Computed values

- monoclinic HfO2 (P21/c), C on O's site next to a vacancy of O, on the O site with 4 Hf neighbours at a mean 2.20 Å and the O site with 3 Hf neighbours at a mean 2.08 Å, net spin 0 μB at charge 0 and 1 μB at charge -1: DFT-r2SCAN (remark: the host also self-traps holes; such values missed their lab check) emission width at 0 K (hole capture at charge -1) 0.48 eV
- wurtzite AlN (P6_3mc), substitutional Li on the Al site, spin-polarized, total moment 3 μB at charge state +1 and 2 μB at charge state 0, not the lowest-energy structure but a metastable one at charge state 0: DFT-HSE06 (remark: the spin is unsure; such values missed their lab check) emission width at 0 K (electron capture at charge +1) 0.41 eV
- α-quartz SiO2 (P3_221), C-P pair (C_O–P_Si), total magnetization (μB): 2 for q = +1, 1 for q = 0: DD-r2SCAN (remark: such values missed their lab check) emission width at 0 K (electron capture at charge +1) 0.74 eV, emission width at 0 K (hole capture at charge 0) 0.73 eV
- 3C-SiC (F-43m), substitutional Co on the Si site, total magnetization (μB): 0 for q = +1, 1 for q = 0: DFT-r2SCAN (remark: such values missed their lab check) emission width at 0 K (electron capture at charge +1) 0.36 eV, emission width at 0 K (hole capture at charge 0) 0.34 eV
- m-ZrO2, substitutional Pd on the Zr site, spin-polarized, total moment 2 μB at charge state +2 and 1 μB at charge state +1, not the lowest-energy structure but a metastable one at charge state +1: HISS (remark: the same atoms are lower as another defect; such values missed their lab check) emission width at 0 K (electron capture at charge +2) 0.49 eV
- alpha-Al2O3 (R-3c), As on O's site, net spin 1 μB at charge +4 and 0 μB at charge +3: DFT-HSE06 (remark: it has rearranged away from the named sites; an unsure charge correction; such values missed their lab check) emission width at 0 K (electron capture at charge +4) 0.68 eV, emission width at 0 K (hole capture at charge +3) 0.71 eV
- diamond cubic Si (Fd-3m), Ge-Se pair (Ge_Si–Se_Si), total magnetization (μB): 0 for q = +2, 1 for q = +1: DD-r2SCAN (remark: such values missed their lab check) emission width at 0 K (electron capture at charge +2) 0.07 eV, emission width at 0 K (hole capture at charge +1) 0.07 eV
- rhombohedral perovskite LaAlO3, substitutional Co on the Al site, total magnetization (μB): 3 for q = -1, 2 for q = -2: DD-r2SCAN (remark: a lower electronic state was found; such values missed their lab check) emission width at 0 K (hole capture at charge -2) 0.52 eV
- bixbyite Y2O3, substitutional Sb on the Y site, Y site with 6 O ligands, mean bond length 2.28 Å, net spin moment 0 μB when the charge is 0 and 1 μB when it is -1, metastable geometry at charge 0: HISS (remark: one charge is never the lowest (negative U); one vibration describes it poorly; the host also self-traps holes; such values missed their lab check) emission width at 0 K (hole capture at charge -1) 0.47 eV
- sinoite (Si2N2O), substitutional Cu on the Si site, total magnetization (μB): 4 for q = +1, 3 for q = 0: DD-r2SCAN (remark: such values missed their lab check) emission width at 0 K (electron capture at charge +1) 0.63 eV
- hexagonal La2O3 (P-3m1), substitutional Sn on the La site, total magnetization (μB): 1 for q = 0, 0 for q = -1: DD-r2SCAN (remark: one charge is never the lowest (negative U); such values missed their lab check) emission width at 0 K (electron capture at charge 0) 0.54 eV
- wurtzite BeO (P6_3mc), O vacancy, total magnetization (μB): 0 for q = +2, 1 for q = +1: DFT-HSE06 (remark: such values missed their lab check) emission width at 0 K (electron capture at charge +2) 0.89 eV, emission width at 0 K (hole capture at charge +1) 0.94 eV
- zinc-blende SiGe, Sb-vacancy pair (Sb_Si–V_Si), chemically ordered alloy, total spin moment of 1 μ_B in the 0 charge state and 2 μ_B in the -1 charge state: DD-r2SCAN (remark: the same atoms are lower as another defect; the spin is unsure; such values missed their lab check) emission width at 0 K (electron capture at charge 0) 0.08 eV, emission width at 0 K (hole capture at charge -1) 0.07 eV
- cubic BAs (F-43m), substitutional Ni on the B site, total magnetization (μB): 3 for q = 0, 2 for q = -1: HISS (remark: such values missed their lab check) emission width at 0 K (electron capture at charge 0) 0.13 eV, emission width at 0 K (hole capture at charge -1) 0.12 eV
- zinc-blende GaP (F-43m), Ga vacancy, total magnetization (μB): 1 for q = -2, 0 for q = -3: DD-r2SCAN (remark: such values missed their lab check) emission width at 0 K (electron capture at charge -2) 0.19 eV, emission width at 0 K (hole capture at charge -3) 0.13 eV
- wurtzite GaN (P63mc), Mg on Ga's site next to a vacancy of Ga, net spin 1 μB at charge +1 and 0 μB at charge 0: DFT-HSE06 (remark: such values missed their lab check) emission width at 0 K (electron capture at charge +1) 0.43 eV, emission width at 0 K (hole capture at charge 0) 0.32 eV